Relaxed structures from a DFT study of S on O's site near the interface of amorphous Al2O3 on monolayer MoS2

They can include metastable forms and reference structures, such as a clean host or a free molecule. Learned potentials proposed many of the starting structures, and made any amorphous part.

A periodic cell (Al60H8Mo16O93S33), relaxed in r2SCAN+rVV10:
210
Lattice="12.6898 0 0 0 10.9897 0 0 0 19.6064" pbc="T T T"
S 3.814 1.51 1.498
S 6.99 1.505 1.499
S 10.164 1.508 1.513
S 5.405 4.242 1.477
S 2.225 4.256 1.516
S 8.581 4.252 1.49
S 11.757 4.257 1.495
S 0.645 7.017 1.479
S 3.825 7.002 1.462
S 7.002 7.008 1.478
S 10.156 7.018 1.489
S 2.233 9.755 1.505
S 5.407 9.756 1.49
S 8.577 9.757 1.498
S 11.717 9.754 1.53
S 0.617 1.518 1.589
Mo 2.239 6.1 3.036
Mo 5.412 6.079 3.019
Mo 8.579 6.086 3.042
Mo 11.749 6.1 3.035
Mo 3.832 8.824 3.04
Mo 6.992 8.838 3.047
Mo 2.239 0.599 3.067
Mo 5.401 0.593 3.057
Mo 8.571 0.592 3.062
Mo 11.731 0.587 3.092
Mo 3.822 3.343 3.057
Mo 6.991 3.341 3.05
Mo 0.644 3.366 3.093
Mo 10.167 3.352 3.059
Mo 0.633 8.836 3.055
Mo 10.149 8.837 3.072
S 0.643 1.516 4.641
S 3.823 1.512 4.617
S 6.984 1.514 4.618
S 10.152 1.524 4.624
S 2.248 4.29 4.62
S 5.409 4.263 4.604
S 8.575 4.261 4.613
S 11.743 4.299 4.603
S 0.645 7.004 4.602
S 3.845 6.988 4.57
S 6.986 6.999 4.594
S 10.159 6.999 4.607
S 2.239 9.732 4.588
S 5.403 9.744 4.609
S 11.741 9.738 4.637
S 8.561 9.751 4.625
H 2.059 10.844 6.526
H 8.309 6.869 6.766
H 8.706 1.586 6.996
O 11.267 3.514 7.269
H 3.147 2.335 7.356
O 2.192 2.692 7.388
O 2.121 0.03 7.477
S 2.819 7.649 7.537
O 11.521 6.508 7.707
O 8.527 6.809 7.707
O 10.351 9.148 7.705
O 12.169 0.689 7.833
O 9.253 1.558 7.784
O 4.72 2.07 7.761
O 0.444 8.929 7.887
Al 10.984 2.026 8.032
O 3.949 4.81 8.042
O 0.968 5.321 8.045
O 6.706 4.527 8.058
Al 1.152 1.444 8.25
Al 11.933 4.788 8.188
Al 0.501 7.113 8.215
Al 10.14 7.529 8.218
O 5.103 10.009 8.156
Al 11.743 9.953 8.275
Al 5.297 3.591 8.412
Al 2.274 4.2 8.366
Al 2.058 9.513 8.423
Al 5.317 0.664 8.626
O 5.781 7.144 8.618
Al 7.205 6.025 8.674
Al 4.174 6.408 8.738
O 6.866 1.266 9.21
O 0.364 2.804 9.25
Al 5.644 8.812 9.266
Al 8.61 1.556 9.496
O 2.178 1.17 9.685
O 10.562 2.023 9.784
O 11.48 4.761 9.907
O 10.06 7.239 9.932
O 0.136 7.315 9.971
O 2.634 3.899 10.065
O 11.909 9.982 10.062
O 9.27 0.069 10.235
O 5.23 3.45 10.215
O 2.005 9.716 10.18
O 4.809 0.57 10.422
O 7.629 6.183 10.382
O 6.898 9.339 10.352
O 3.741 6.236 10.46
Al 1.634 2.589 10.605
O 8.001 2.692 10.737
Al 11.732 3.107 10.696
O 4.559 8.694 10.701
Al 10.993 0.306 10.849
Al 11.464 6.343 10.756
Al 3.078 0.219 10.878
Al 6.203 1.99 10.882
Al 0.465 8.844 10.9
Al 3.995 4.527 11.095
Al 8.186 10.133 11.204
O 12.391 1.269 11.394
Al 8.915 7.195 11.374
Al 3.409 7.654 11.55
Al 5.559 10.014 11.662
O 0.524 3.372 11.817
Al 6.817 5.675 11.843
O 9.169 8.87 11.925
O 6.982 0.273 11.999
O 2.528 1.742 12.083
O 10.552 3.499 12.107
O 10.185 6.213 12.12
O 1.727 7.957 12.054
Al 8.813 3.207 12.164
O 5.281 5.048 12.313
O 12.526 5.766 12.263
O 3.808 10.388 12.344
O 12.038 8.496 12.357
O 5.786 2.35 12.643
O 2.861 4.44 12.598
O 10.522 10.878 12.571
O 7.656 4.384 12.768
O 7.705 6.866 12.806
Al 0.641 1.683 12.858
Al 0.989 4.523 13.096
Al 10.923 4.958 13.118
Al 0.453 7.224 13.129
O 6.131 9.112 13.129
Al 10.555 9.178 13.134
O 3.985 7.217 13.239
O 8.743 1.866 13.273
Al 7.003 1.302 13.636
Al 3.164 2.766 13.584
O 1.304 0.115 13.67
Al 6.028 3.874 13.722
Al 10.255 1.135 13.752
Al 3.05 10.877 13.798
Al 3.395 5.671 13.964
O 11.945 1.629 14.109
O 1.439 2.93 14.122
O 1.566 5.963 14.109
Al 4.869 8.471 14.123
Al 8.067 5.767 14.153
O 12.165 4.422 14.336
O 9.606 4.836 14.344
O 4.281 3.942 14.482
O 9.415 8.676 14.533
O 3.673 1.329 14.608
O 12.082 7.206 14.67
O 6.498 5.309 14.848
Al 7.46 9.188 14.773
O 6.918 10.945 14.812
O 6.794 2.663 14.851
O 3.597 9.557 14.866
O 11.644 9.805 14.868
Al 0.195 0.035 15.036
O 9.746 0.498 15.267
Al 12.56 2.897 15.402
O 5.984 8.298 15.465
Al 0.002 5.708 15.695
O 3.642 5.965 15.767
O 8.42 6.601 15.773
Al 10.063 7.202 15.812
Al 12.509 8.437 15.972
Al 9.864 4.408 16.077
O 1.113 9.689 16.099
Al 9.985 9.866 16.071
O 0.477 1.339 16.236
O 10.768 2.885 16.274
Al 4.37 4.41 16.254
Al 4.044 1.487 16.359
O 10.963 5.745 16.428
O 0.639 4.18 16.5
Al 2.837 9.586 16.451
O 8.202 9.673 16.462
Al 6.966 2.804 16.615
Al 7.037 5.556 16.629
O 0.937 7.062 16.628
Al 7.025 0.074 16.658
Al 9.814 1.463 16.733
O 3.312 3.055 16.778
O 8.286 4.176 16.814
O 10.882 8.424 16.786
O 5.686 1.363 16.881
O 5.848 4.141 17.078
Al 2.623 6.681 17.071
O 2.983 0.245 17.161
O 8.113 1.492 17.173
Al 5.523 8.14 17.162
O 3.599 8.216 17.283
O 10.535 0.053 17.527
Al 1.953 3.867 17.608
Al 1.344 0.831 17.654
O 6.262 6.719 17.684
O 5.895 9.846 17.672
O 2.665 5.33 18.142
H 11.311 10.885 18.095
H 5.338 10.296 18.317
O 1.509 2.401 18.538
O 0.358 10.815 18.638
H 0.641 10.04 19.124
H 1.054 2.384 19.399

A periodic cell (Al60H8Mo16O93S33, charge +1, net moment 1 μB), relaxed in r2SCAN+rVV10:
210
Lattice="12.6898 0 0 0 10.9897 0 0 0 19.6064" pbc="T T T"
S 3.878 1.462 1.525
S 7.053 1.459 1.526
S 10.228 1.461 1.537
S 2.293 4.21 1.546
S 5.468 4.197 1.507
S 8.644 4.206 1.517
S 11.822 4.209 1.522
S 0.71 6.967 1.507
S 3.888 6.956 1.49
S 7.063 6.963 1.505
S 10.221 6.971 1.515
S 2.297 9.708 1.527
S 5.469 9.71 1.517
S 8.641 9.712 1.522
S 0.684 1.468 1.613
S 11.786 9.706 1.55
Mo 5.474 6.034 3.046
Mo 2.301 0.548 3.091
Mo 5.464 0.546 3.082
Mo 8.635 0.546 3.085
Mo 11.795 0.537 3.111
Mo 0.709 3.316 3.119
Mo 3.886 3.295 3.083
Mo 7.054 3.297 3.074
Mo 10.23 3.305 3.083
Mo 8.641 6.041 3.065
Mo 2.304 6.054 3.064
Mo 11.81 6.052 3.062
Mo 0.698 8.789 3.076
Mo 3.893 8.777 3.066
Mo 7.054 8.795 3.069
Mo 10.213 8.792 3.092
S 3.887 1.463 4.637
S 7.049 1.468 4.639
S 10.217 1.475 4.641
S 2.313 4.241 4.64
S 5.475 4.217 4.626
S 8.638 4.216 4.633
S 11.805 4.245 4.62
S 3.907 6.945 4.595
S 0.709 6.958 4.619
S 7.05 6.956 4.613
S 10.221 6.956 4.625
S 2.302 9.68 4.608
S 5.468 9.699 4.631
S 8.627 9.705 4.644
S 0.705 1.465 4.657
S 11.804 9.69 4.655
H 2.046 10.861 6.521
H 8.28 6.902 6.768
H 8.68 1.626 7
O 11.259 3.526 7.246
H 3.14 2.342 7.357
O 2.182 2.7 7.377
O 2.112 0.042 7.47
S 2.813 7.658 7.511
O 4.708 2.078 7.742
O 11.509 6.514 7.692
O 8.515 6.822 7.703
O 10.349 9.152 7.675
O 12.156 0.7 7.813
O 9.241 1.58 7.776
O 0.436 8.938 7.871
Al 10.975 2.041 8.029
O 6.69 4.54 8.036
O 3.934 4.817 8.028
O 0.959 5.331 8.028
O 5.089 10.017 8.146
Al 1.138 1.454 8.245
Al 11.927 4.794 8.185
Al 0.485 7.122 8.207
Al 10.129 7.537 8.211
Al 11.735 9.963 8.265
Al 5.286 3.599 8.403
Al 2.261 4.208 8.361
Al 2.05 9.522 8.414
Al 5.303 0.673 8.621
O 5.768 7.155 8.609
Al 7.191 6.034 8.67
Al 4.163 6.414 8.729
O 6.852 1.281 9.199
O 0.342 2.82 9.231
Al 5.63 8.822 9.265
Al 8.595 1.571 9.492
O 2.157 1.18 9.68
O 10.547 2.039 9.776
O 11.462 4.773 9.898
O 10.048 7.257 9.923
O 0.122 7.326 9.958
O 11.896 9.994 10.047
O 2.617 3.905 10.057
O 9.256 0.081 10.225
O 5.213 3.461 10.203
O 1.993 9.723 10.168
O 6.882 9.351 10.349
O 4.791 0.583 10.411
O 3.718 6.247 10.446
O 7.616 6.191 10.375
Al 1.611 2.598 10.599
O 7.983 2.702 10.734
Al 11.709 3.121 10.696
O 4.544 8.701 10.699
Al 10.979 0.314 10.844
Al 11.448 6.356 10.751
Al 3.063 0.231 10.873
Al 6.186 2.001 10.877
Al 0.452 8.854 10.891
Al 3.977 4.539 11.089
Al 8.171 10.147 11.199
O 12.377 1.28 11.384
Al 8.898 7.209 11.368
Al 3.393 7.66 11.547
Al 5.543 10.022 11.663
O 0.503 3.385 11.806
Al 6.801 5.689 11.836
O 9.152 8.883 11.919
O 6.963 0.285 11.995
O 1.71 7.967 12.046
O 2.506 1.751 12.078
O 10.531 3.512 12.103
O 10.167 6.226 12.109
Al 8.791 3.22 12.163
O 5.265 5.06 12.298
O 12.508 5.779 12.253
O 12.02 8.508 12.343
O 3.792 10.402 12.341
O 5.766 2.363 12.636
O 2.84 4.456 12.591
O 10.506 10.891 12.565
O 7.636 4.398 12.767
O 7.686 6.881 12.799
Al 0.625 1.693 12.853
Al 0.967 4.536 13.087
Al 10.9 4.973 13.112
Al 0.433 7.238 13.118
O 6.109 9.123 13.134
Al 10.538 9.19 13.127
O 3.964 7.223 13.241
O 8.722 1.879 13.274
Al 6.981 1.316 13.633
Al 3.144 2.778 13.576
O 1.287 0.126 13.678
Al 10.236 1.148 13.745
Al 6.009 3.889 13.71
Al 3.033 10.89 13.797
Al 3.364 5.683 13.969
O 11.927 1.64 14.105
O 1.419 2.944 14.113
O 1.54 5.975 14.108
Al 4.843 8.481 14.124
Al 8.043 5.786 14.151
O 12.143 4.437 14.327
O 9.585 4.86 14.34
O 4.262 3.957 14.469
O 9.4 8.694 14.533
O 3.655 1.345 14.606
O 12.062 7.224 14.658
O 6.769 2.68 14.848
O 6.473 5.325 14.85
Al 7.434 9.202 14.77
O 6.897 10.96 14.81
O 3.557 9.56 14.865
O 11.639 9.816 14.859
Al 0.166 0.066 15.034
O 9.736 0.509 15.265
Al 12.542 2.918 15.395
O 5.957 8.311 15.468
Al 12.677 5.727 15.681
O 3.608 5.962 15.783
O 8.397 6.622 15.771
Al 10.044 7.22 15.806
Al 12.488 8.457 15.956
Al 9.848 4.43 16.07
Al 9.961 9.88 16.066
O 0.456 1.363 16.236
Al 4.373 4.416 16.231
O 1.072 9.732 16.17
O 10.751 2.905 16.265
Al 4.025 1.508 16.355
O 10.947 5.767 16.422
O 0.623 4.2 16.489
Al 2.814 9.6 16.457
O 8.181 9.689 16.463
Al 6.951 2.824 16.61
Al 7.023 5.578 16.631
O 0.92 7.091 16.616
Al 7.006 0.092 16.654
Al 9.793 1.487 16.721
O 3.302 3.082 16.782
O 8.272 4.196 16.811
O 10.866 8.445 16.784
O 5.666 1.381 16.882
O 5.837 4.161 17.085
Al 2.596 6.691 17.084
O 2.973 0.263 17.16
O 8.095 1.511 17.168
Al 5.503 8.158 17.165
O 3.578 8.229 17.292
O 10.517 0.084 17.53
Al 1.322 0.83 17.645
Al 1.932 3.887 17.601
O 6.252 6.742 17.695
O 5.876 9.868 17.678
H 11.279 10.954 18.119
O 2.589 5.36 18.185
H 5.264 10.347 18.247
O 1.484 2.41 18.531
H 0.462 9.898 18.745
O 0.408 10.855 18.752
H 1.027 2.409 19.387

A periodic cell (Al60H8Mo16O93S33, charge +1, net moment 1 μB), relaxed in r2SCAN+rVV10:
210
Lattice="12.6898 0 0 0 10.9897 0 0 0 19.6064" pbc="T T T"
S 3.821 1.429 1.504
S 6.999 1.426 1.505
S 10.171 1.428 1.521
S 2.236 4.177 1.529
S 5.412 4.163 1.487
S 8.59 4.172 1.501
S 11.765 4.174 1.508
S 0.651 6.931 1.487
S 3.833 6.922 1.467
S 7.01 6.929 1.487
S 10.166 6.937 1.5
S 2.24 9.674 1.504
S 5.415 9.676 1.5
S 8.586 9.679 1.505
S 11.728 9.676 1.531
S 0.626 1.437 1.599
Mo 2.248 6.021 3.042
Mo 5.42 6.001 3.026
Mo 8.586 6.008 3.049
Mo 11.755 6.017 3.047
Mo 3.835 8.742 3.044
Mo 2.245 0.513 3.071
Mo 5.409 0.515 3.061
Mo 8.578 0.514 3.069
Mo 11.738 0.505 3.097
Mo 0.654 3.283 3.103
Mo 3.829 3.261 3.064
Mo 6.997 3.261 3.055
Mo 10.173 3.269 3.068
Mo 0.642 8.755 3.053
Mo 7.001 8.76 3.052
Mo 10.159 8.76 3.076
S 0.652 1.431 4.641
S 3.83 1.429 4.618
S 6.99 1.435 4.62
S 10.158 1.439 4.631
S 2.259 4.209 4.622
S 5.417 4.183 4.606
S 8.581 4.181 4.616
S 11.75 4.208 4.608
S 0.656 6.926 4.599
S 3.851 6.911 4.569
S 6.995 6.923 4.597
S 10.166 6.923 4.61
S 2.244 9.644 4.584
S 5.411 9.666 4.61
S 8.572 9.673 4.628
S 11.752 9.656 4.636
H 1.769 10.754 6.535
H 8.306 6.946 6.763
H 8.926 2.203 7.146
H 3.119 2.408 7.303
O 11.235 3.602 7.321
O 2.154 0.076 7.365
O 2.161 2.741 7.356
S 2.837 7.62 7.457
O 10.45 9.227 7.648
O 4.68 2.082 7.748
O 11.546 6.644 7.661
O 8.511 6.903 7.709
O 12.226 0.741 7.814
O 9.349 1.736 7.873
O 0.626 9.027 7.905
O 6.629 4.603 8.051
O 3.87 4.777 8.092
Al 11.906 4.943 8.136
O 0.955 5.383 8.062
Al 1.215 1.436 8.211
Al 11.143 2.127 8.191
Al 0.561 7.222 8.207
Al 10.151 7.635 8.204
Al 11.872 9.99 8.24
Al 5.247 3.61 8.413
Al 2.175 4.181 8.447
Al 2.442 9.618 8.419
O 4.53 10.017 8.432
O 5.712 7.205 8.628
Al 5.142 0.699 8.709
Al 7.165 6.102 8.657
Al 4.122 6.385 8.728
O 6.786 1.192 9.162
O 0.354 2.817 9.207
Al 8.509 1.512 9.45
Al 5.496 8.821 9.362
O 2.259 1.171 9.634
O 11.463 4.913 9.862
O 10.047 7.331 9.913
O 10.743 2.023 9.953
O 0.166 7.383 9.957
O 11.931 9.994 10.019
O 2.54 3.84 10.136
O 9.299 0.111 10.182
O 5.186 3.437 10.207
O 2.113 9.722 10.193
O 6.839 9.443 10.267
O 7.609 6.23 10.359
O 4.796 0.634 10.513
O 3.67 6.235 10.452
Al 1.522 2.464 10.63
O 7.96 2.673 10.686
Al 11.685 3.361 10.694
Al 11.127 0.369 10.835
Al 11.469 6.491 10.764
Al 3.064 0.24 10.943
Al 6.152 1.993 10.899
O 4.599 8.641 10.87
Al 0.517 8.917 10.867
Al 3.929 4.513 11.096
Al 8.178 10.186 11.128
O 0.068 1.014 11.385
Al 8.887 7.243 11.356
Al 3.382 7.617 11.608
Al 5.563 10.034 11.748
O 0.421 3.329 11.829
Al 6.789 5.698 11.816
O 9.12 8.927 11.892
O 6.989 0.28 12.012
O 2.538 1.75 12.116
Al 8.776 3.223 12.113
O 10.492 3.622 12.065
O 10.189 6.323 12.12
O 1.715 7.991 12.086
O 12.517 5.786 12.24
O 5.257 5.051 12.273
O 12.011 8.504 12.302
O 3.832 10.42 12.411
O 10.572 10.927 12.524
O 2.816 4.464 12.621
O 5.792 2.369 12.655
O 7.639 4.408 12.735
O 7.678 6.893 12.776
Al 0.69 1.628 12.908
Al 0.946 4.516 13.085
Al 10.889 5.039 13.115
Al 0.422 7.253 13.117
Al 10.53 9.209 13.071
O 8.753 1.897 13.245
O 6.141 9.116 13.193
O 3.957 7.202 13.301
Al 7.013 1.335 13.648
Al 3.155 2.784 13.601
Al 10.255 1.147 13.732
Al 6.02 3.906 13.709
O 1.351 0.118 13.788
Al 3.087 10.895 13.872
Al 3.329 5.675 14.015
O 11.944 1.637 14.093
O 1.424 2.941 14.126
Al 8.039 5.821 14.142
O 1.509 5.964 14.134
Al 4.853 8.464 14.166
O 12.13 4.438 14.312
O 9.581 4.91 14.336
O 4.27 3.974 14.482
O 9.412 8.722 14.502
O 3.689 1.371 14.65
O 12.053 7.235 14.653
O 6.479 5.345 14.839
Al 7.43 9.22 14.772
O 6.897 10.986 14.823
O 6.805 2.706 14.851
O 3.586 9.555 14.927
O 11.658 9.825 14.873
Al 0.186 0.057 15.09
O 9.734 0.515 15.243
Al 12.539 2.923 15.389
O 5.968 8.314 15.506
Al 0.006 5.734 15.663
O 3.587 5.953 15.824
O 8.396 6.66 15.759
Al 10.058 7.223 15.784
Al 12.488 8.46 15.969
Al 9.971 9.883 16.044
Al 9.858 4.443 16.058
O 10.751 2.913 16.24
Al 4.382 4.42 16.247
O 1.072 9.733 16.232
O 0.445 1.379 16.261
Al 4.036 1.523 16.402
O 10.96 5.773 16.411
O 0.628 4.205 16.478
Al 2.819 9.604 16.509
O 8.192 9.705 16.455
Al 6.972 2.843 16.615
Al 7.037 5.602 16.629
O 0.92 7.097 16.616
Al 7.018 0.108 16.664
Al 9.803 1.492 16.703
O 3.31 3.1 16.816
O 8.286 4.223 16.808
O 10.86 8.446 16.777
O 5.685 1.403 16.905
O 5.854 4.179 17.083
Al 2.585 6.698 17.124
O 2.971 0.279 17.192
O 8.114 1.527 17.167
Al 5.513 8.167 17.2
O 3.581 8.228 17.338
O 10.535 0.092 17.502
Al 1.921 3.901 17.614
Al 1.314 0.842 17.669
O 6.265 6.747 17.715
O 5.89 9.882 17.696
H 11.279 10.958 18.112
O 2.548 5.373 18.229
H 5.309 10.354 18.301
O 1.469 2.426 18.545
H 0.444 9.907 18.746
O 0.392 10.864 18.767
H 1.002 2.433 19.395

A periodic cell (Al60H8Mo16O93S33, charge +2), relaxed in r2SCAN+rVV10:
210
Lattice="12.6898 0 0 0 10.9897 0 0 0 19.6064" pbc="T T T"
S 3.811 1.411 1.516
S 6.99 1.41 1.517
S 10.162 1.41 1.531
S 5.402 4.147 1.502
S 2.228 4.16 1.542
S 8.579 4.155 1.513
S 11.755 4.157 1.519
S 0.642 6.911 1.501
S 3.823 6.903 1.48
S 6.998 6.911 1.5
S 10.158 6.919 1.512
S 2.23 9.656 1.516
S 5.406 9.658 1.512
S 8.577 9.662 1.515
S 11.722 9.66 1.539
S 0.618 1.417 1.607
Mo 5.41 5.985 3.041
Mo 2.234 0.494 3.081
Mo 5.4 0.498 3.071
Mo 8.569 0.497 3.078
Mo 11.729 0.487 3.106
Mo 3.819 3.242 3.076
Mo 6.986 3.244 3.066
Mo 0.646 3.263 3.113
Mo 10.162 3.251 3.077
Mo 2.239 6.004 3.057
Mo 8.575 5.991 3.059
Mo 11.744 5.998 3.06
Mo 0.633 8.737 3.063
Mo 3.825 8.723 3.055
Mo 6.992 8.744 3.061
Mo 10.15 8.744 3.083
S 0.643 1.412 4.646
S 3.821 1.409 4.626
S 6.982 1.417 4.628
S 10.148 1.421 4.638
S 2.249 4.188 4.629
S 5.409 4.164 4.616
S 8.571 4.164 4.624
S 11.739 4.186 4.613
S 0.646 6.909 4.607
S 3.838 6.898 4.578
S 6.987 6.908 4.606
S 10.156 6.908 4.615
S 2.236 9.624 4.59
S 5.403 9.65 4.618
S 11.739 9.638 4.643
S 8.565 9.656 4.635
H 1.732 10.733 6.55
H 8.31 6.956 6.764
H 8.961 2.279 7.176
O 2.16 0.078 7.347
H 3.134 2.417 7.296
O 2.174 2.748 7.342
O 11.244 3.613 7.31
S 2.848 7.628 7.435
O 11.548 6.655 7.65
O 4.684 2.087 7.735
O 8.517 6.914 7.709
O 10.464 9.24 7.655
O 12.239 0.748 7.804
O 9.368 1.764 7.879
O 0.641 9.033 7.895
O 6.634 4.612 8.045
O 0.961 5.396 8.05
O 3.876 4.783 8.078
Al 11.911 4.956 8.129
Al 1.23 1.442 8.196
Al 11.172 2.142 8.203
Al 0.56 7.232 8.2
Al 10.155 7.641 8.207
Al 11.895 10.003 8.238
Al 5.253 3.615 8.405
Al 2.18 4.189 8.434
Al 2.48 9.636 8.419
O 4.52 10.021 8.436
O 5.718 7.214 8.621
Al 5.143 0.707 8.706
Al 7.171 6.11 8.658
Al 4.132 6.388 8.718
O 6.788 1.199 9.15
O 0.358 2.821 9.185
Al 8.507 1.519 9.442
Al 5.502 8.826 9.365
O 2.266 1.176 9.623
O 11.464 4.929 9.853
O 10.052 7.344 9.914
O 0.169 7.394 9.947
O 10.762 2.031 9.964
O 11.948 10.01 10.019
O 2.538 3.848 10.124
O 9.303 0.119 10.175
O 5.185 3.44 10.197
O 2.123 9.727 10.189
O 6.845 9.453 10.264
O 3.671 6.241 10.439
O 7.614 6.239 10.359
O 4.799 0.644 10.507
Al 1.524 2.47 10.616
O 7.96 2.676 10.684
Al 11.671 3.387 10.701
Al 11.116 0.376 10.833
Al 11.474 6.506 10.767
Al 3.071 0.249 10.943
Al 6.152 1.999 10.898
O 4.608 8.642 10.873
Al 0.533 8.918 10.869
Al 3.929 4.519 11.09
Al 8.183 10.194 11.128
O 0.08 1.009 11.377
Al 8.89 7.254 11.36
Al 3.39 7.616 11.608
O 0.414 3.32 11.817
Al 6.791 5.706 11.815
Al 5.568 10.037 11.751
O 9.127 8.937 11.894
O 6.991 0.283 12.012
O 2.538 1.754 12.105
Al 8.772 3.229 12.114
O 10.485 3.64 12.064
O 10.194 6.336 12.122
O 1.722 7.99 12.081
O 12.522 5.784 12.231
O 5.258 5.056 12.263
O 12.017 8.502 12.293
O 3.84 10.429 12.409
O 10.577 10.933 12.52
O 2.816 4.464 12.612
O 5.793 2.374 12.653
O 7.638 4.415 12.736
O 7.679 6.901 12.777
Al 0.704 1.624 12.911
Al 0.946 4.513 13.082
Al 10.886 5.051 13.12
Al 0.429 7.251 13.113
Al 10.542 9.214 13.079
O 8.755 1.902 13.244
O 6.143 9.116 13.197
O 3.962 7.2 13.3
Al 7.015 1.338 13.647
Al 3.161 2.785 13.594
Al 10.257 1.15 13.732
Al 6.021 3.911 13.706
O 1.357 0.115 13.784
Al 3.094 10.893 13.874
Al 3.328 5.675 14.016
O 11.95 1.636 14.085
O 1.427 2.94 14.117
Al 8.036 5.829 14.146
O 1.51 5.962 14.129
Al 4.855 8.459 14.171
O 12.13 4.438 14.306
O 9.58 4.922 14.339
O 4.271 3.978 14.476
O 9.411 8.726 14.505
O 3.691 1.373 14.645
O 12.055 7.233 14.645
O 6.476 5.349 14.841
Al 7.437 9.216 14.776
O 6.904 10.983 14.822
O 6.804 2.709 14.85
O 3.587 9.552 14.928
O 11.661 9.822 14.856
Al 0.187 0.056 15.085
O 9.738 0.515 15.243
Al 12.538 2.923 15.386
O 5.971 8.314 15.51
Al 0.006 5.734 15.661
O 3.583 5.951 15.827
O 8.39 6.668 15.764
Al 10.056 7.225 15.788
Al 12.49 8.457 15.961
Al 9.973 9.884 16.044
Al 9.86 4.446 16.058
O 10.751 2.914 16.233
Al 4.386 4.421 16.243
O 1.068 9.737 16.234
O 0.444 1.378 16.258
Al 4.036 1.526 16.398
O 10.961 5.776 16.412
O 0.628 4.205 16.473
Al 2.816 9.603 16.509
O 8.193 9.71 16.46
Al 6.973 2.848 16.616
Al 7.037 5.607 16.632
O 0.921 7.099 16.61
Al 7.017 0.112 16.666
Al 9.804 1.494 16.701
O 3.312 3.103 16.816
O 8.287 4.227 16.809
O 10.864 8.451 16.773
O 5.685 1.406 16.902
O 5.856 4.184 17.086
Al 2.583 6.698 17.127
O 2.973 0.281 17.189
O 8.114 1.531 17.166
Al 5.511 8.173 17.204
O 3.58 8.23 17.341
O 10.537 0.095 17.501
Al 1.921 3.904 17.608
Al 1.314 0.842 17.666
O 6.271 6.756 17.723
O 5.89 9.887 17.702
H 11.276 10.964 18.117
O 2.536 5.376 18.239
H 5.285 10.372 18.273
O 1.47 2.428 18.549
H 0.426 9.907 18.703
O 0.408 10.863 18.781
H 0.945 2.455 19.361
